Within GGA-PBEsol, NaLi2IrH6 [P-3m1, No. 164] is found to have a computed VBM–CBM gap of 3.19 eV. Within r²SCANh, CuGa2SbS2 [I-4m2] is found to have a computed VBM–CBM gap of 0.27 eV. Within HSE, KAg3ZrSe2S2 [Cmm2, No. 35] (+1% biaxial strain parallel to (001)) is found to have a computed VBM–CBM gap of 2.17 eV. Within HSE, Pb3Cd2S5 [I4/mmm, No. 139] (biaxially strained by +1.5% in the (100) plane, cell otherwise fixed) is found to have a computed VBM–CBM gap of 1.19 eV.